DFT results

At the PBE+D3(BJ) level, MnBi2Se2Te2 (space group R3m) (-1% biaxial strain in the (0001) plane) shows a strain normal to the (0001) plane of 1.079 %.
According to GGA-PBE, ferroelectric lithium metaniobate (-0.75% biaxial strain parallel to (0001)) has a strain normal to the (0001) plane of 0.427 %.
According to GGA-PBE, CoMnTl<sub>2</sub>Br<sub>6</sub> (space group P-3m1) (+0.75% biaxial strain parallel to (0001)) has a strain normal to the (0001) plane of -0.019 %.
According to GGA-PBEsol, lithium metaarsenate (LiAsO<sub>3</sub>) (space group R-3c) (+0.5% biaxial strain parallel to (0001)) has a strain normal to the (0001) plane of -0.138 %.
At the GGA-PBE level, 3R-copper indium oxide (+2.25% biaxial strain parallel to (0001)) shows a strain normal to the (0001) plane of -1.369 %.
According to GGA-PBE, CuAl<sub>2</sub> (space group P-3m1) (+2.4% biaxial strain parallel to (0001)) has a strain normal to the (0001) plane of -1.319 %.
At the PBE+D3(BJ) level, MoW<sub>3</sub>S<sub>8</sub> (space group P-6m2) (+2.4% biaxial strain parallel to (0001)) shows a strain normal to the (0001) plane of -0.762 %.
According to GGA-PBE, Cr<sub>4</sub>Mo<sub>4</sub>CN<sub>7</sub> (space group P3m1) (-1% biaxial strain parallel to (0001)) (remark: doubtful) has a strain normal to the (0001) plane of 0.517 %.